DFT results

tetragonal Zr₂Si(001)/hexagonal Hf₂S(101̄2) stack / r²SCAN+rVV10 / work of separation 3.24 J m-2 / shortest distance across the interface 2.62 Å / V_CPD 0.860 eV
cubic ZnGa₂O₄(100) with a cubic LaP(100) overlayer / r²SCAN+rVV10 with HSE06 band edges / ΔE_v (LaP relative to ZnGa₂O₄) 4.02 eV / ΔE_c (LaP relative to ZnGa₂O₄) -0.330 eV
B2 TbMg(110)/orthorhombic InS(100) stack / r²SCAN+rVV10 / shortest distance across the interface 2.45 Å / interface dipole (ID) -1.77 eV
rhombohedral Bi₃Se₄(0001)/monoclinic YNbO₄(010) stack / r²SCAN+rVV10 / shortest distance across the interface 3.07 Å / interface dipole (ID) -0.229 eV
tetragonal LaOF(001)/tetragonal BaTiO₃(100) stack / r²SCAN+rVV10 / work of separation 2.04 J m-2 / shortest distance across the interface 1.92 Å / interface dipole (ID) 1.07 eV
bcc Nb(110)/tetragonal NbTe₄(100) stack / r²SCAN+rVV10 / work of separation 1.99 J m-2 / shortest distance across the interface 2.65 Å / V_CPD -0.137 eV
CrB-type TaB(111)/orthorhombic Ti₃B₄(001) stack, coincidence cell 2 / r²SCAN+rVV10 / work of separation 3.41 J m-2 / shortest distance across the interface 2.19 Å / V_CPD 0.499 eV
W(110) on ZrO2(111) (baddeleyite structure) / r²SCAN+rVV10 / metal–substrate distance 1.54 Å